hybrid DFT (HSE06) gives Ga6PAs5 (1 0 0) (#5) (11.9 Å thin film) a CBM depth below vacuum of 3.8 eV. DFT (PBEsol) predicts that the (11-20) surface of strontium hexafluorogermanate (SrGeF6) (#166) (7.1 Å thin film) has a CBM depth below vacuum of 3.7 eV. DFT (r2SCAN) predicts that MgFeF4 (0 0 1) (#15) (7.1 Å thin film) has a CBM depth below vacuum of 3.9 eV. TASK gives LiSbS (1 0 0) (#11) (8.8 Å thin film) a CBM depth below vacuum of 3.5 eV. WC gives the (010) surface of In3Al2As4Sb (Imm2) (8.5 Å film) a CBM depth below vacuum of 3.9 eV. DFT (PBEsol) predicts that the (10-10) surface of InGeO3 (P-31m) (18.5 Å film) has a CBM depth below vacuum of 4.4 eV. DFT (PBEsol) predicts that ordered BeHg0.5Zn1.5S3 (1 0 0) (#5) (16.7 Å thin film) has a CBM depth below vacuum of 3.8 eV. HSE12s predicts that BaAg2SiS2Te2 (1 0 0) (#5) (14.2 Å thin film) (remark: doubtful: the cells may differ in a second way, such as a distortion that only some of them made, so their differences needn't come from the stated change) has a CBM depth below vacuum of 3.7 eV.